DFT results

| compound | symmetry | case | functional | remark | result |
|---|---|---|---|---|---|
| CuAl2 | No. 140 | pair of substitutional titanium (replacing aluminum) and interstitial carbon atoms, θ phase structure, 96-site supercell | RPBE on rescaled r2SCAN geometries | not checked against measurements; the interaction reaches far, so further shells and periodic images may matter | binding energy (of the most stable configuration found, positive if they attract) 0.133 eV |
| ion-pair production in the gas phase (e + WF3Cl → WF2Cl⁺ + F⁻ + e) | - | - | CCSD(T)//ωB97X-D3(BJ) | not checked against measurements; a ground state's spin is unsure | thermochemical threshold energy at 0 K 10.21 eV |
| (10-10) surface of fluorinated wurtzite-type ZnO, 11.9 F atoms/nm² | - | reaction Zn* + F* + Zn(C2H5)2(g) → Zn(C2H5)* + ZnF(C2H5)(g) at a top Zn atom (originally bonded to 4 F and 1 O), 1.34 nm² cell | ωB97M-V//r2SCAN+rVV10 | not checked against measurements; the surface is metastable, as it has a lower form | reaction energy of the ligand's uptake 0.36 eV |
| silicon nitride wet-etch step in which water, aided by H2SO4, cleaves the Si-N bond of the model cluster Si(NHSiH3)2F-NHSiH3 in aqueous solution | - | 3 further explicit waters, etchant at 1 mol/L, its parts already together, associative path | ωB97M-V/SMD//B3LYP-D4 | this method missed its lab check | electronic energy of the sixth transition state relative to the separated reactants (Si-N breaks) -47.9 kJ/mol; electronic energy of the product complex relative to the separated reactants -124.6 kJ/mol |
| the gas-phase reaction TaCl4(OMe) → TaCl4 + OMe | - | - | ωB97M-V//PBE0-D3(BJ) | not checked against measurements; unsure, as CCSD(T) disagrees | bond dissociation enthalpy at 298 K 373.4 kJ/mol; Gibbs energy of reaction at 298 K and 1 bar 323 kJ/mol; Gibbs energy of reaction at 500 K and 1 bar 287 kJ/mol; Gibbs energy of reaction at 700 K and 1 bar 252 kJ/mol |
| the (109)[010] symmetric tilt grain boundary in C11b WSi2 | - | - | LAK + Landauer transport | the same calculation in r2SCAN missed its lab check on pure metals' clean boundaries; sensitive to the cell, as the crystal has few channels | specific resistance 6.53 fΩ m²; mean electron reflection probability 47.4 %; Landauer conductance per area 0.07257 ×10¹⁵ S/m² |
| gaseous Fe(mmp)3 | - | mmp: 1-methoxy-2-methyl-2-propoxo | PBE0-D3(BJ) | - | dipole moment 1.48 D; HOMO energy -6.29 eV; calculated HOMO-LUMO gap 4.69 eV; zero-point energy 1254.9 kJ/mol; standard entropy at 298 K 765 J/(mol K); harmonic wavenumber of the strongest infrared band 1212 cm-1 |
| hydroxylated (001) surface of monoclinic HfO2, bearing 7.6 bridging OH groups per square nanometre | - | reaction O-Hf(NEtMe)3* + H2O → O-Hf(NEtMe)2(OH)* + HNEtMe (co-reactant's ligand exchange; following O-H* + Hf(NEtMe)4 → O-Hf(NEtMe)3* + HNEtMe; the grafted Hf is bonded to two O and one OH of the surface), 1.06 nm² cell | ωB97M-V//r2SCAN+rVV10 | not checked against measurements | adsorption energy before reaction (negative if bound) -0.98 eV; reaction energy (from the separated reactants to the separated products) -0.40 eV; reaction energy (from the separated reactants to the separated products, at the best site found) -1.10 eV; reaction energy (from the separated reactants to the adsorbed products, before desorption) -1.20 eV; desorption energy of the gaseous product 0.81 eV |
| parallel-aligned WSe2 bilayer undergoing in-plane interlayer translation from AbA BcB to AbA CaC registry | - | at -4% biaxial strain, sites lettered from the bottom, anions in capitals | DFT (LDA) | the same calculation in r2SCAN+rVV10 missed its lab check | width of a shear domain wall (Frenkel-Kontorova model) 4.70 nm |
| amorphous InGaZnO4 | - | O atom (bonded to 1 In, 1 Ga and 2 Zn; 3.04 Å from the defect) at interstitial H (charge -1; as H on metal; nearest metals Zn at 1.6 Å, Zn at 1.7 Å, In at 3.2 Å, In at 3.2 Å and Ga at 3.3 Å) | DFT (r2SCAN) | such values missed their lab check; a learned potential made the glass; usually not the lowest form at this charge | quadrupole coupling C_Q of ¹⁷O 2.65 MHz; field-gradient asymmetry η 0.15 |
| the first transition state in the aqueous oxidation of the Si-H bond of Si(SiH3)(PH2)(OH)-H (a cluster model of silicon with phosphorus) by peracetic acid | - | 3 further explicit waters, etchant at 1 mol/L, multistep oxidation; at this point: Si-O forms and 2 H transfers | B3LYP-D4/C-PCM | - | Si-H distance (bond to the leaving group) 1.489 Å; magnitude of the imaginary frequency 73 cm-1; Si-O distance (forming bond) 2.185 Å; angle between the forming bond and the bond to the leaving group 72 degrees |
| single Ta atom on S-deficient freestanding monolayer 1T-SnS2, with a closest pair of S atoms removed from the top and bottom surfaces | - | - | HSE06+rVV10 on r2SCAN+rVV10 geometries | the same calculation in r2SCAN+rVV10 missed its lab check; a lower state that displaces an atom of the sheet isn't counted | binding energy (at its deepest site, against the free atom, positive if bound) 7.89 eV; energy relative to an adatom on the pristine sheet (at its deepest site) -0.90 eV |
| gas-phase dissociation SnMe3(acac)⁺ → SnMe2(acac) + CH3⁺ | - | acac: acetylacetonato | ωB97M-V//ωB97X-D3(BJ) | not checked against measurements | dissociation energy at 0 K 5.10 eV |
| ordered Hf0.5Zr0.5O2 | No. 7 | O vacancy adjacent to Al on the Hf site (V_O–Al_Hf), polar orthorhombic phase, Hf and Zr in alternate (001) planes, charge +2, spin 1/2, on the O site with 2 Hf and 2 Zr at a mean 2.19 Å, about C1 symmetry, nucleus: Zr with 6 O at 2.01 to 2.23 Å, 3.22 Å from the atom with the most spin | DD-PBE0 on HSE06 geometries | the isotropic part is numerically unsure by about 3 MHz; the isotropic part lacks core polarization | isotropic ⁹¹Zr hyperfine coupling a 2.99 MHz |
| amorphous In-Ga-Zn oxide (In:Ga:Zn = 1:3:6) | - | O atom (bonded to 1 In, 1 Ga and 2 Zn; 3.47 Å from the defect) at an O vacancy holding one H (charge +1; as H on metal; the missing O was bonded to 2 In, 1 Ga and 1 Zn; nearest metals In at 1.8 Å, Zn at 2.2 Å, Ga at 2.2 Å, In at 2.5 Å and Zn at 3.4 Å) | DFT (r2SCAN) | not checked against measurements; a learned potential made the glass; includes a lasting rearrangement of the glass; without the cell's charged background, about 0.2 eV higher per unit of positive charge; with the core hole its sign may differ | initial-state O 1s binding-energy shift (relative to its element's mean in the defect-free film) -0.05 eV; initial-state O 1s binding-energy shift (relative to the same atom without the defect) 0.11 eV |
| neutral V atom interacting with a neutral Tl atom in vacuum | - | lowest electronic state found, classical scattering by the repulsive part of the potential, by centre-of-mass energy | scalar-relativistic LDA | not checked against measurements | momentum-transfer cross section (at 100 eV) 4.73 Å²; momentum-transfer cross section (at 300 eV) 2.92 Å²; momentum-transfer cross section (at 1000 eV) 1.61 Å²; momentum-transfer cross section (at 3000 eV) 0.871 Å² |
| polar orthorhombic (Pca21) Hf0.5Zr0.5O2 with Y on 18.8% of the cation sites and compensating vacancies on 4.69% of the O sites | - | stress-free, one quasi-random Hf13Zr13Y6O61 cell, single domain, axis 1 the long one and 3 along the polarization as counted from fluorite | r2SCAN+rVV10 | not checked against measurements; the polar phase is strongly distorted; a more distorted form of the stress-free polar phase is lower; functionals disagree widely | piezoelectric constant d33 -1.7 pm/V; piezoelectric constant d33,f of a clamped film (along c) -1.96 pm/V |
| neutral Cl atom interacting with a neutral Ti atom in vacuum | - | lowest electronic state found, relative to the separate atoms | scalar-relativistic LDA | not checked against measurements | interaction energy (0.5 Å apart) 813.8 eV; interaction energy (0.6 Å apart) 486.4 eV; interaction energy (0.7 Å apart) 305.4 eV; interaction energy (0.8 Å apart) 186.6 eV; interaction energy (0.9 Å apart) 112.4 eV; interaction energy (1 Å apart) 69.71 eV |
| TaN | No. 187 | WC-type structure, in uniaxial strain normal to (11-20), lateral lattice held | RPBE | - | true tensile stress (at 1.2% tensile strain) 6.97 GPa; true tensile stress (at 3% tensile strain) 16.5 GPa; true tensile stress (at 6% tensile strain) 30.1 GPa; true tensile stress (at 9% tensile strain) 40.7 GPa; true tensile stress (at 12% tensile strain) 48.9 GPa; true tensile stress (at 15% tensile strain) 54.9 GPa |
| Mo(110)-(2×1) with 0.5 ML of O in threefold hollow sites | - | surface Mo atom (bonded to O and 10 Mo, and to Cl of the adsorbate; 1.1 Å below the adsorbate-free surface's top heavy atom) beside intact adsorbed AlMe2Cl, coverage 0.89 per nm² | r2SCAN+rVV10 | at best metastable, as a reacted form is lower | bond length Mo-O 2.06 Å; shortest bond length Mo-Mo 2.61 Å; longest bond length Mo-Mo 3.19 Å; bond length Mo-Cl (to the adsorbate) 2.61 Å |
| a-InGaZnO (In:Ga:Zn = 1:2:1) | - | 18 In atoms, defect-free, quenched sample 1 | r2SCAN with semicore states | such values missed their lab check, which had only other elements; a learned potential made the glass | mean size of the quadrupole coupling C_Q of ¹¹⁵In (over all) 210 MHz; mean size of the quadrupole coupling C_Q of ¹¹⁵In (over the 10 bonded to 5 O) 233 MHz; mean size of the quadrupole coupling C_Q of ¹¹⁵In (over the 8 bonded to 6 O) 181 MHz |
| α-cristobalite SiO2(101) with 4.9 single silanols per nm² | - | C atom (in a molecule with no bond to the surface; bonded to 3 H and C; one of 3 alike) of intact adsorbed NEt3, coverage 0.61 per nm² | r2SCAN ΔSCF on r2SCAN+rVV10 geometries | its lab check passed, but had no case like this | core-level C 1s binding energy (from the vacuum level of the adsorbate-free surface, calibrated to one measured line) 290.39 eV |
| NiSi2 | No. 225 | freestanding 0.76 nm (110) film, 4 atomic layers, 300 K, current along [1-10] | PBEsol on rescaled r2SCAN geometries | not checked against measurements | ballistic conductance per width 4.90 G₀/nm; ballistic conductance per cross-sectional area 0.498 ×10¹⁵ S/m²; ratio to the bulk's ballistic conductance per area 0.853; ratio to the bulk's conductivity (at the same constant relaxation time) 0.846 |
| CuAu-I Ga0.5Al0.5As | - | Zr on the Ga site (Zr_Ga), an ordered alloy | DFT (r2SCAN) | - | Bader charge of the Zr atom (defect charge +1) 1.80 e; Bader charge of the Zr atom (defect charge 0) 1.61 e |